[HSE06 with spin–orbit coupling] BaAgVS4 (P21/m), electrons: thermopower at 600 K for a doping level of 1e+18 cm⁻³ = -712 uV/K, thermopower at 600 K for a doping level of 1e+19 cm⁻³ = -514 uV/K, thermopower at 600 K for a doping level of 1e+20 cm⁻³ = -320 uV/K, thermopower at 600 K for a doping level of 1e+21 cm⁻³ = -147 uV/K
[r²SCAN] Y2IrIn8 (P4/mmm), 193Ir Mössbauer spectrum: iridium quadrupole splitting Δ = 0.57 mm/s, zz component of the Ir electric-field-gradient tensor in its principal axis system = 3.70 ×10²¹ V/m², asymmetry parameter of the electric field gradient at Ir = 0.00
[HSE06 with spin–orbit coupling] Ba2BiAlO6 (Fm-3m): thermoelectric power of the undoped crystal at 900 K = -536 uV/K
[r²SCAN] Sr3Mn2ZrO9 (P-3m1): antiferromagnetic transition temperature = 98 K, magnetic transition temperature from mean-field theory (MFT) = 184 K, magnon bandwidth W = 28 meV, lowest spin-wave speed c_min = 9.2 km s⁻¹
[r2SCAN+rVV10] La3AlO (Cmcm): E above hull = 96 meV/atom, atomisation energy per atom = 5.25 eV per atom, Fermi-level density of states = 0.58 per eV per atom, unenhanced Sommerfeld coefficient γ = 6.80 mJ/(mol K²), mass density = 5.98 g cm⁻³
[HSE] BaPdAsO6 (P312): calculated Eg = 0.3 eV
[HSE06 with spin–orbit coupling] Sr2Te3O8 (C2/c), holes (remark: The holes are so heavy that they may hop rather than move in bands, which the calculation assumes): peak τ-scaled power factor σS²/τ at 600 K = 2.9 ×10¹⁰ W/(m K² s), peak τ-scaled power factor σS²/τ at 900 K = 3.2 ×10¹⁰ W/(m K² s)
[r²SCAN] BiRuO4 (Pc): u_rms(O) along a at 298 K = 0.096 Å, rms displacement of O along the b axis at 298 K = 0.095 Å, rms vibrational amplitude of oxygen in the c direction at 298 K = 0.085 Å
[r2SCAN with spin–orbit coupling] Sr4As2N (I4/mmm): nitrogen orbital moment m_orb for S ∥ c = -0.017 μB
[r2SCAN+rVV10] Pr6RhBr10 (P-1) (remark: 4f levels left out): E above hull = 20 meV/atom, mass density = 4.98 g cm⁻³, net magnetic moment excluding 4f moments = 0.00 μB per formula unit
[r²SCAN] A-site-ordered perovskite NaCu3V4O12: mean spins by Hirshfeld partitioning (V) = 0.60 μB
[r²SCAN] MgPt2Cu (I4/mmm): zz component of the Pt electric-field-gradient tensor in its principal axis system = 17.0 ×10²¹ V/m², asymmetry parameter of the electric field gradient at Pt = 0.00
[r²SCAN] ZnIrTaO6 (P42nm): zz component of the Ir electric-field-gradient tensor in its principal axis system = 22.7 ×10²¹ V/m², asymmetry parameter of the electric field gradient at Ir = 0.15
[r2SCAN with HSE06 band edges] Ta2Ni3S8 (Pbam), Ni-site Mn, 4g (0.15, 0.27, 0), in the defect's most favourable growth limit: formation energy E_f of the defect with charge +1 for a Fermi level at the top of the valence band = -0.20 eV, formation energy E_f of the defect with charge 0 for a Fermi level at the top of the valence band = 0.35 eV
[r2SCAN with spin–orbit coupling] YMnCoGe2 (I-4m2): magnetocrystalline anisotropy constant = 0.51 MJ/m³, magnetic anisotropy energy (MAE) = 0.13 meV per magnetic atom
[r²SCAN] AgScP2O7 (C2): u_rms(Ag) along a at 298 K = 0.175 Å, rms displacement of Ag along the b axis at 298 K = 0.098 Å, rms vibrational amplitude of silver in the c direction at 298 K = 0.217 Å, u_rms(Sc) along a at 298 K = 0.073 Å, rms displacement of Sc along the b axis at 298 K = 0.072 Å, rms vibrational amplitude of scandium in the c direction at 298 K = 0.069 Å